formula & system & theory & remark & net Mo growth per cycle (200 °C) [atoms/nm²] & net Mo growth per cycle (300 °C) [atoms/nm²] & net Mo growth per cycle (400 °C) [atoms/nm²] \\
\hline
thermal (plasma-free) ALD of Mo on Mo(110), MoOCl$_{3}$ + NH$_{3}$ chemistry & doses: 10 Pa for 2 s then 100 Pa for 10 s, with 5 s purges & a mean-field microkinetic model on optB88-vdW//rev-vdW-DF2 (worse than guessing on published processes) & this model missed its lab check; saturation is unsure, as dense layers rebuild the surface; no growth of Mo, with solid MoN favoured; that may be false, as this functional puts deposition too far uphill & 0.0058 & 0.069 & 0.077 \\